Simulation summary

Sc12Co6Pt (Im-3) / r²SCAN / field gradient Vzz (Sc) 2.00 ×10²¹ V/m² / field gradient's asymmetry (Sc) 0.66 / quadrupole coupling size (Sc) 10.6 MHz / highest NQR line (Sc) 2.17 MHz / field gradient Vzz (Co) 4.39 ×10²¹ V/m² / field gradient's asymmetry (Co) 0.54
BaNbO3 (P63/mmc) / r²SCAN / electron density of states mass 1.8 m_e / effective density of conduction states at 300 K 6.1e+19 per cm³ / distance to the next conduction band 0.00 eV / hole mass 0.74 m_e / hole density of states mass 1.3 m_e / effective density of valence states at 300 K 3.8e+19 per cm³
Rh3Pt7 (C2/m) / r²SCAN / states at Fermi level with spin-orbit coupling 1.45 per eV per atom / cohesive energy with spin-orbit coupling 5.20 eV/atom
LiAgF2 (C2/m) / r²SCAN / electrons per atom (filled shells, Ag 4d) 9.8 / band centre from the valence band top (filled shells, Ag 4d) -2.35 eV / electrons per atom (filled shells, F 2p) 5.7 / band centre from the valence band top (filled shells, F 2p) -3.30 eV
LaYAu3 (Cmcm) / r²SCAN / permittivity at 633 nm (ε1) -7.3 / permittivity at 633 nm (ε2) 9.9
Sc8Cu2In (C2/m) / r²SCAN / elastic constant (C11) 104 GPa / elastic constant (C12) 46.7 GPa / elastic constant (C13) 50.9 GPa / elastic constant (C22) 101 GPa / elastic constant (C23) 46.0 GPa / elastic constant (C33) 124 GPa
Hf3Ge2P (Immm) / r²SCAN / elastic constant (C44) 48.0 GPa / elastic constant (C55) 134 GPa / elastic constant (C66) 52.3 GPa
LaTiO3Br (C2/m) / HSE06 / calculated band gap 4.56 eV
LaPtAuAl5 (Imm2) / r²SCAN / electrons per atom (filled shells, Au 5d) 9.5 / band centre from the Fermi level (filled shells, Au 5d) -6.40 eV / electrons per atom (filled shells, Al 3p) 2.2 / band centre from the Fermi level (filled shells, Al 3p) -3.91 eV
BaS3 (P-421m) / r2SCAN+rVV10 / bulk over shear modulus 1.60 / longitudinal sound speed 4.42 km/s / transverse sound speed 2.58 km/s / mean sound speed 2.86 km/s / Debye temperature 293 K / minimum lattice thermal conductivity 0.63 W/(m K)
Sr8AuAs5 (I-4) / r2SCAN+rVV10 / electron density of states mass 6.8 m_e / effective density of conduction states at 300 K 4.5e+20 per cm³ / distance to the next conduction band 0.09 eV / hole mass 1.4 m_e / hole density of states mass 3.1 m_e / effective density of valence states at 300 K 1.3e+20 per cm³
Rb6ZnS4 (P63mc) / r2SCAN+rVV10 / electrons per atom (filled shells, Rb 4p) 6.0 / band centre from the valence band top (filled shells, Rb 4p) -10.62 eV / electrons per atom (filled shells, Zn 3d) 10 / band centre from the valence band top (filled shells, Zn 3d) -5.28 eV / electrons per atom (filled shells, S 3p) 5.4 / band centre from the valence band top (filled shells, S 3p) -0.67 eV
CaSn4Te5 (I4/mmm) / r2SCAN+rVV10 / field gradient Vzz (Ca) 0.34 ×10²¹ V/m² / field gradient's asymmetry (Ca) 0.00 / quadrupole coupling size (Ca) 0.332 MHz / highest NQR line (Ca) 0.071 MHz
AuIn2Ga (R3m) / r²SCAN / colour CIELAB (L*) 90 / colour CIELAB (a*) 2 / colour CIELAB (b*) 3 / colour CIELAB (C*) 3
Rb2MnSiTe4 (I-42m) / r2SCAN+rVV10 / formation energy -0.76 eV per atom
Co2Ir (C2/m) / r²SCAN / plasma frequency 5.99 eV / rms Fermi velocity 4.54 ×10⁵ m/s / resistivity times mean free path 7.14 ×10⁻¹⁶ Ω m² / lowest plasma frequency 5.53 eV / highest plasma frequency 6.31 eV / resistivity times mean free path along best axis 6.26 ×10⁻¹⁶ Ω m²
Ag4HfSe4 (I-42m) / r2SCAN+rVV10 / hole mass (in the ab plane) 1.1 m_e / hole mass (along c) 14 m_e
Na2Sc2ThTe6 (C2/m) / r2SCAN+rVV10 / hole mass (at 2° from a) 0.32 m_e / hole mass (along b) 0.53 m_e / hole mass (at 2° from the normal to the ab plane) 5.0 m_e
CeZnN2 (R-3m) / r2SCAN shifted to the HSE06 gap / calculated onset above band gap 0.39 eV / onset of direct absorption at 10 per μm 3.02 eV / direct absorption at 589 nm 0.00 per μm / efficiency of an ideal solar cell 0.5 μm thick by direct absorption 5.1 %
Zr6Pd5Pt (P-1) / r²SCAN / nearest neighbours (Zr–Pd) 2.72 Å / nearest neighbours (Zr–Pt) 2.77 Å
Na2HgPuO6 (Pnnm) / r²SCAN / calculated band gap with spin-orbit coupling 0.00 eV
La6SiP2S3 (C2/m) / r2SCAN+rVV10 / interband ε2 (0.5 eV) 2.8 / interband ε2 (0.75 eV) 2.0 / interband ε2 (1 eV) 2.6 / interband ε2 (1.25 eV) 4.9 / interband ε2 (1.5 eV) 5.2 / interband ε2 (2 eV) 3.9
CaPt3In2 (P6/mmm) / r²SCAN / states at the Fermi level per eV per atom of its element (Ca 3d) 0.15 / states at the Fermi level per eV per atom of its element (Pt 5d) 0.20 / states at the Fermi level per eV per atom of its element (In 5s) 0.051 / states at the Fermi level per eV per atom of its element (In 5p) 0.32
KInBr4 (Pnna) / r2SCAN+rVV10 / energy above hull 0.0 meV/atom / cohesive energy 2.92 eV/atom / density 3.80 g/cm³